First-principles data

1. Ag₂PbSSe₂ (space group Cmc2₁, no. 36): r²SCAN+rVV10 formation energy -0.13 eV/atom
2. BaCu₆Ge₂S₈ (space group Pbcm, no. 57): hybrid DFT (HSE06) net magnetic moment 0.00 μB/atom
3. N₃Sc₂Ti(001) slab (space group I4/mmm, no. 139): the study of adsorption in HSE06+D4 (starting from r²SCAN's structures) adsorption energy of O by HSE06+D4 0.09 eV
4. δ-titanium mononitride(100) slab: DFT (r2SCAN) (remark: on (100), next to N and Ti) barrier to splitting adsorbed H2 in r2SCAN 0.90 eV, barrier to splitting gaseous H2 in r2SCAN 0.82 eV, energy of H2's fragments side by side in r2SCAN 0.74 eV, transition-state energy for splitting H2 in r2SCAN 0.82 eV
5. Ca₃F₃N (space group Pm3̄m, no. 221): r²SCAN+rVV10 density 2.95 g/cm³, energy above competing phases 43 meV/atom, cohesive energy 5.13 eV/atom
6. InO₆Ru₂(0001) slab (space group P3̄m1, no. 164): RPBE adsorption energy of O by RPBE 2.89 eV, adsorption energy of Cl by RPBE -0.98 eV, adsorption energy of O less that of Cl by RPBE 3.87 eV
7. ErFeRu (space group Imma), (001) surface: r²SCAN+rVV10 work function 3.54 eV
8. Ba₂BiIrO₆ (space group R3̄, no. 148): DFT (r2SCAN) bulk modulus 137 GPa
9. Hf₂N₃Sc(101̄3) slab (space group P3̄m1, no. 164): DFT (r2SCAN) work function 2.68 eV
10. Ga₁₆Hf₆Rh₇ (space group Fm3̄m, no. 225): DFT (r2SCAN) net magnetic moment 0.00 μB/atom
11. Sm₂TeTl (space group R3̄m, no. 166): r²SCAN+rVV10 formation energy -1.09 eV/atom
12. Hf₃MgN₄ (space group Pm3̄m, no. 221): DFT (PBEsol) volume 11.1 Å³/atom
13. Mn₅O₁₂Si₃ (space group C2/c, no. 15): hybrid DFT (HSE06) calculated band gap 2.76 eV
14. AsCsSe₃ (space group P2₁, no. 4), neutral V_Se center, selenium chemical potential at its upper limit: r²SCAN+rVV10 formation energy 0.83 eV
15. SnIrSe (space group P21/c), neutral Se vacancy: r²SCAN+rVV10 energy of a vacancy of the most electronegative element 3.71 eV, change of the net moment by a vacancy 0.00 μB
16. BiNbO₆Ti(210) slab (space group Pna2₁, no. 33): DFT (r2SCAN) surface energy 0.75 J/m2
17. Ir₂MgNd₂ (space group P4/mbm, no. 127): DFT (r2SCAN) shear modulus 25 GPa, Young's modulus 68 GPa
18. Pb₂Pd₃S₂(011̄5) slab (space group R3̄m, no. 166): RPBE surface energy 0.34 J/m2
19. N₆Ta₃Y (space group Pmc2₁, no. 26): DFT (r2SCAN) shear modulus 137 GPa, Young's modulus 352 GPa
20. Cu2ZnSiSe4 (space group Pmn21), elements: Cu and Si: DFT (r2SCAN) energy of the cheapest swap of Cu and Si 2.59 eV
21. AsBa₇O₄₈W₁₆ (space group P1, no. 1): r²SCAN+U bulk modulus 78 GPa
22. In2TeO6 (space group P42/mnm): DFT (r2SCAN) bulk modulus 184 GPa
23. CCl₅Gd₄(100) slab (space group C2/m, no. 12): DFT (r2SCAN) surface energy 0.16 J/m2
24. Co₃P₂Sc (space group C2/m, no. 12): DFT (r2SCAN) density 6.52 g/cm³, energy above competing phases 22 meV/atom, cohesive energy 5.02 eV/atom, states at Fermi level 0.34 per eV per atom
25. C₂Ti₃ MXene (space group P6₃/mmc, no. 194): DFT (r2SCAN) volume 12.3 Å³/atom
26. Bi₄K₅(001) slab (space group C2/m, no. 12): r²SCAN+rVV10 work function 2.32 eV
27. ScTi7Ta8C16 (space group P-1), (1-31) surface: DFT (r2SCAN) surface energy 1.66 J/m2
28. In₇O₂₈SbSi₈ (space group C2, no. 5), wavelength: 310, thickness: 1000, diameter: 30, bias: 2, gap: own, bands: semilocal: AMSET (on r²SCAN's bands) mobility of electrons in the photodiode 21.8 cm²/(V s), mobility of holes in the photodiode 0.4 cm²/(V s)
29. Rb₂Se₅Ti₂ (space group C2/m, no. 12): r²SCAN+rVV10 calculated band gap 0.76 eV
30. monoclinic wolframite scandium niobate, neutral V_Nb center: DFT (r2SCAN) change of the net moment by a vacancy 1 μB
31. barium zincate (space group P3₁21, no. 152): G0W0@r²SCAN (with r²SCAN's spin-orbit coupling added) calculated least direct gap by G0W0 with spin-orbit coupling 4.40 eV, calculated excess of the least direct gap over the band gap by G0W0 with spin-orbit coupling 0.02 eV
32. CO₃₂S₇Te₈ (space group P1, no. 1): hybrid DFT (HSE06) volume 15.4 Å³/atom